Computed values

| Compound | Space group | Theory | Result |
|---|---|---|---|
| epsilon-zirconium(II) hydride | - | DFT-r2SCAN | stiffness coefficient c$_{11}$ 231 GPa; stiffness coefficient c$_{12}$ 96.0 GPa; stiffness coefficient c$_{13}$ 110 GPa; stiffness coefficient c$_{33}$ 163 GPa; stiffness coefficient c$_{44}$ 32.0 GPa; stiffness coefficient c$_{66}$ 6.3 GPa |
| Ba$_3$AlS$_4$Cl | Pnma, orthorhombic | r2SCAN+rVV10 | m$_h$* along b 0.91 mₑ; c-axis hole mass m$_h$,c 1.6 mₑ; hole eff. mass (a direction) 5.7 mₑ |
| ScTaCoRu | P4mm, tetragonal | DFT-r2SCAN | number of electrons in occupied 4d states per Ru atom 7.4; centre of gravity of the occupied Ru 4d states with respect to the Fermi energy -2.83 eV |
| Ni$_2$RhSe$_4$ | Imma, orthorhombic | DFT-r2SCAN | mean Ni Bader volume 12.5 Å^3; mean Rh Bader volume 15.0 Å^3; mean Se Bader volume 21.9 Å^3 |
| La$_3$Ir$_4$Si$_4$ | Immm, orthorhombic | DFT-r2SCAN | stiffness coefficient c$_{11}$ 234 GPa; stiffness coefficient c$_{12}$ 115 GPa; stiffness coefficient c$_{13}$ 119 GPa; stiffness coefficient c$_{22}$ 200 GPa; stiffness coefficient c$_{23}$ 86.3 GPa; stiffness coefficient c$_{33}$ 239 GPa |
| TlNiNpSe$_3$ | P2$_1$/m, monoclinic | r2SCAN+rVV10 | density of states at the Fermi level with spin-orbit coupling 0.34 per eV per atom |
| WMn$_2$B$_4$ | Immm, orthorhombic | DFT-r2SCAN | mean W Bader volume 11.4 Å^3; mean Mn Bader volume 9.0 Å^3; mean B Bader volume 7.6 Å^3 |
| Y$_3$Zr$_3$NiTe$_2$ | P$\bar{6}$2m, hexagonal | DFT-r2SCAN | R at λ = 450 nm 43 %; R at λ = 550 nm 41 %; R at λ = 633 nm 51 %; R at λ = 650 nm 51 % |
| La3Bi2Sb | Immm | r2SCAN+rVV10 | maximum ρλ over the transport axes 215 ×10⁻¹⁶ Ω m² |
| Ta$_4$Nb$_3$Pd | P4/mmm, tetragonal | DFT-r2SCAN | bare intraband plasma frequency ħω_p 5.75 eV; unscreened plasma energy (minimum over polarisation directions) 4.59 eV; lowest plasmon energy 13.65 eV; localized surface plasmon resonance quality factor −ε$_1$/ε$_2$ at 633 nm 0.43; solar absorptance at zero transmittance 33 %; VLT (10 nm film) 23 % |
| Nb$_4$AuAlC$_2$ | P$\bar{6}$m2, hexagonal | DFT-r2SCAN | bulk elastic modulus 196 GPa |
| K$_3$Na$_3$HgF$_8$ | R$\bar{3}$m, rhombohedral | DFT-r2SCAN | CBM effective mass 0.91 mₑ |